Simulation summary

r2SCAN run on Y2HfN3 (R-3m) finished: crystal density = 8.21 g/cm^3, energy above the convex hull of competing phases = 34 meV atom⁻¹, cohesion energy = 6.77 eV atom⁻¹, total DOS at the Fermi energy = 0.16 per eV per atom
r2SCAN run on BaTi2AlO (P4/nmm) finished: crystal density = 4.96 g/cm^3, energy above the convex hull of competing phases = 355 meV atom⁻¹, cohesion energy = 4.57 eV atom⁻¹, total DOS at the Fermi energy = 0.55 per eV per atom
r2SCAN run on TaIr4Sn (I4/mmm) finished: crystal density = 16.81 g/cm^3, cohesion energy = 7.02 eV atom⁻¹, total DOS at the Fermi energy = 0.427 per eV per atom
r²SCAN+rVV10 run on RbNa2Al3Ti6N12 (P-3m1) finished: crystal density = 4.47 g/cm^3, energy above the convex hull of competing phases = 80 meV atom⁻¹, cohesion energy = 5.70 eV atom⁻¹
r²SCAN+rVV10 run on K4Sc2S5 (P21/c) finished: crystal density = 2.37 g/cm^3, energy above the convex hull of competing phases = 69 meV atom⁻¹, cohesion energy = 4.27 eV atom⁻¹
r2SCAN run on Ag2Hg2SiSe3S2 (C2) finished: crystal density = 6.30 g/cm^3, energy above the convex hull of competing phases = 41 meV atom⁻¹, cohesion energy = 2.82 eV atom⁻¹
r²SCAN+U run on Ba3Fe2O8 (C2/m) finished: crystal density = 5.33 g/cm^3, energy above the convex hull of competing phases = 106 meV atom⁻¹
r²SCAN+U+rVV10 run on Ag2CuO4 (I41/a) finished: crystal density = 7.11 g/cm^3, energy above the convex hull of competing phases = 78 meV atom⁻¹
r2SCAN run on Mg2VB4 (R-3m) finished: crystal density = 3.25 g/cm^3, energy above the convex hull of competing phases = 46 meV atom⁻¹, cohesion energy = 5.06 eV atom⁻¹, total DOS at the Fermi energy = 0.22 per eV per atom
r2SCAN run on LaPdGa (Pnma) finished: crystal density = 8.03 g/cm^3, energy above the convex hull of competing phases = -28 meV atom⁻¹, cohesion energy = 4.51 eV atom⁻¹, total DOS at the Fermi energy = 0.44 per eV per atom
r2SCAN run on Pt5In3 (Cmmm) finished: crystal density = 16.22 g/cm^3, energy above the convex hull of competing phases = 52 meV atom⁻¹, cohesion energy = 4.96 eV atom⁻¹, total DOS at the Fermi energy = 0.31 per eV per atom
r2SCAN run on CaAl4O7 (Cmcm) finished: crystal density = 3.88 g/cm^3, energy above the convex hull of competing phases = 101 meV atom⁻¹, cohesion energy = 6.25 eV atom⁻¹ [experiment: CaAl4O7 (C2/c): density = 2.91 g/cm³ (printed as relative density)]
r²SCAN+U run on CaMnO3 (R-3c) finished: crystal density = 4.61 g/cm^3, energy above the convex hull of competing phases = 22 meV atom⁻¹
r²SCAN+rVV10 run on aluminum oxyhydroxide (R3m) finished: crystal density = 3.19 g/cm^3, energy above the convex hull of competing phases = 29 meV atom⁻¹, cohesion energy = 5.47 eV atom⁻¹ [experiment: AlO(OH) (phase not stated): density = 3.014 g/cm³]
r2SCAN run on NiPt2Sn6 (P4bm) finished: crystal density = 10.06 g/cm^3, energy above the convex hull of competing phases = 35 meV atom⁻¹, cohesion energy = 4.26 eV atom⁻¹, total DOS at the Fermi energy = 0.37 per eV per atom
r2SCAN run on orthorhombic perovskite yttrium scandate finished: crystal density = 4.92 g/cm^3, energy above the convex hull of competing phases = 16 meV atom⁻¹ [experiment: density = 4.931 g/cm³ (perovskite, from unit-cell volume)]
r²SCAN+rVV10 run on LiIn2GaAs2Te2 (P-4m2) finished: crystal density = 5.17 g/cm^3, energy above the convex hull of competing phases = 33 meV atom⁻¹, cohesion energy = 3.18 eV atom⁻¹
r²SCAN+rVV10 run on Ra3Ge2Si2Se (Pnma) finished: crystal density = 5.90 g/cm^3, energy above the convex hull of competing phases = 33 meV atom⁻¹, cohesion energy = 4.08 eV atom⁻¹
r²SCAN+rVV10 run on CsRbSn2I5Br (Pmc21) finished: crystal density = 4.50 g/cm^3, cohesion energy = 2.81 eV atom⁻¹
r2SCAN run on KSc2NbS4 (P2/c) finished: crystal density = 3.58 g/cm^3, energy above the convex hull of competing phases = 161 meV atom⁻¹, cohesion energy = 5.10 eV atom⁻¹, total DOS at the Fermi energy = 0.54 per eV per atom
r2SCAN run on B2 HfOs finished: crystal density = 17.93 g/cm^3, energy above the convex hull of competing phases = -236 meV atom⁻¹, cohesion energy = 8.01 eV atom⁻¹, total DOS at the Fermi energy = 0.13 per eV per atom
r2SCAN run on LaCuSe2 (P21/c) finished: crystal density = 6.40 g/cm^3, energy above the convex hull of competing phases = -17 meV atom⁻¹, cohesion energy = 4.76 eV atom⁻¹ [experiment: density = 6.65 g/cm³ (monoclinic, X-ray)]
r2SCAN run on ilmenite NaSbO3 (R-3) finished: crystal density = 4.93 g/cm^3 [experiment: density = 4.95 g/cm³ (brizziite, calculated from X-ray cell)]
r2SCAN run on BaPt (Fm-3m) finished: crystal density = 8.46 g/cm^3, energy above the convex hull of competing phases = 138 meV atom⁻¹, cohesion energy = 4.60 eV atom⁻¹
r²SCAN+rVV10 run on Pt2In3 (P-3m1) finished: crystal density = 12.29 g/cm^3, energy above the convex hull of competing phases = 0 meV atom⁻¹, cohesion energy = 4.63 eV atom⁻¹, total DOS at the Fermi energy = 0.20 per eV per atom
r2SCAN run on BaPd4AlSi2 (P4/mmm) finished: crystal density = 7.05 g/cm^3, cohesion energy = 4.59 eV atom⁻¹, total DOS at the Fermi energy = 0.466 per eV per atom
r2SCAN run on boron carbide (Cm) finished: crystal density = 2.54 g/cm^3, energy above the convex hull of competing phases = -41 meV atom⁻¹, cohesion energy = 6.58 eV atom⁻¹ [experiment: B4C (phase not stated): density = 2.51 g/cm³ (ceramic, hot pressed, under 0.1% apparent porosity, minor secondary phases); B4C (rhombohedral, R-3m): cohesive energy = 6.36 eV per atom (atomization energy from thermochemical data at 298 K)]
r2SCAN run on Zn2Ge3O8 (Cmc21) finished: crystal density = 6.01 g/cm^3, energy above the convex hull of competing phases = 51 meV atom⁻¹, cohesion energy = 4.60 eV atom⁻¹ [experiment: Zn2Ge3O8 (ordered spinel, P4332): density = 5.72 g/cm³ (X-ray density)]
r2SCAN run on Pd9Be7Al2 (Cmmm) finished: crystal density = 8.36 g/cm^3, energy above the convex hull of competing phases = 29 meV atom⁻¹, cohesion energy = 4.55 eV atom⁻¹, total DOS at the Fermi energy = 0.26 per eV per atom
r²SCAN+rVV10 run on Ca5YWO7F5 (P1) finished: crystal density = 4.40 g/cm^3, energy above the convex hull of competing phases = 46 meV atom⁻¹, cohesion energy = 6.16 eV atom⁻¹
r2SCAN run on Ti5NbN4 (Pmmm) finished: crystal density = 5.60 g/cm^3, energy above the convex hull of competing phases = 58 meV atom⁻¹, cohesion energy = 6.48 eV atom⁻¹, total DOS at the Fermi energy = 0.55 per eV per atom
r2SCAN run on CsHf2N3 (Cmc21) finished: crystal density = 8.07 g/cm^3, energy above the convex hull of competing phases = 53 meV atom⁻¹, cohesion energy = 6.05 eV atom⁻¹